compound; symmetry; theory; ν (Hill average); longitudinal acoustic velocity (polycrystalline average) [km/s]; aggregate shear-wave velocity VS [km/s]; θD from elastic constants [K]
Zr3SiC; Pm-3m; hybrid DFT (HSE06); 0.409; 5.717; 2.247; 291.3